First-principles data

[DFT-r2SCAN] Si3Ge:C (P-4m2, [C] = 3.8×10²⁰ cm⁻³, 3.12% of Ge sites), atomically ordered alloy, regular array of charge-neutral dopants, local symmetry -42m, undoped lattice constants from r2SCAN (remark: not checked against measurements): average bond length around C = 2.030 Å, C displacement from the substitutional site = 0.00 Å, mean radius R1 of the replaced atom's first coordination shell in the dopant-free host = 2.396 Å
[DFT-r2SCAN] C-doped SiGe (F-43m, 2.2×10²⁰ cm⁻³, 0.926% of Si sites substituted), atomically ordered alloy, regular array of charge-neutral dopants, local symmetry -43m, undoped lattice constants from r2SCAN (remark: not checked against measurements): average bond length around C = 2.100 Å, C displacement from the substitutional site = 0.00 Å, mean radius R1 of the replaced atom's first coordination shell in the dopant-free host = 2.402 Å
[DFT-r2SCAN] C-doped InAs (F-43m, 6.25% of As sites substituted, 1.1×10²¹ cm⁻³), ordered neutral dopants, undoped-host lattice (r2SCAN+rVV10), site sym. -43m (remark: not checked against measurements): average bond length around C = 2.238 Å, C displacement from the substitutional site = 0.00 Å, mean radius R1 of the replaced atom's first coordination shell in the dopant-free host = 2.634 Å
[DFT-r2SCAN] Si3Ge:C (P-4m2, [C] = 7.5×10²⁰ cm⁻³, 2.08% of Si sites), ordered alloy, periodic array of neutral dopants, site beside 4 Si, at the undoped r2SCAN lattice, site symmetry -42m (remark: not checked against measurements; another form is close in energy, and other methods may prefer it): average bond length around C = 2.026 Å, C displacement from the substitutional site = 0.00 Å, mean radius R1 of the replaced atom's first coordination shell in the dopant-free host = 2.362 Å, mean stress-free linear lattice strain = -0.629 %, Δc/c upon cell relaxation = -0.620 %, lattice strain ε⊥c for an unconstrained cell = -0.634 %